Calculated properties

Q: What does DFT-PBEsol give for delta-TaN [Fm-3m] (at 2.5 GPa)?
A: The electronic density of states near the Fermi level (within about 0.2 eV) is 0.404 states/eV per atom and the average vF is 10.02 10⁵ m/s.